Calculated properties

Compound  System  Theory  Remark  ⁶⁷Zn quadrupole coupling constant (C_Q) [MHz]  Electric field gradient asymmetry parameter
amorphous In-Ga-Zn-O (In:Ga:Zn = 5:1:3)  Zn atom (bonded to 5 O; 3.45 Å from the defect) at an O vacancy (charge 0; the missing O was bonded to 2 In and 2 Zn; nearest metals Zn at 1.5 Å, In at 1.9 Å, In at 2.0 Å, Zn at 2.9 Å and Zn at 3.5 Å)  r²SCAN  such values missed their lab check; a learned potential made the glass; the structure isn't a minimum in HSE06  -11.8  0.46